Calculated properties

Within HSE06, Ti3Pt4 in I4/mmm, No. 139 (+0.8% uniaxial deformation along [100]) is found to have a lowest q = 0 optical phonon frequency ν_opt (minus sign if imaginary) of 64.99 cm-1.
In5Al2As4Sb3 in R3m, No. 160 was studied in SevenNet-l3i5 (machine-learned potential), where its lowest q = 0 optical phonon frequency ν_opt (minus sign if imaginary) equals 20.70 cm-1.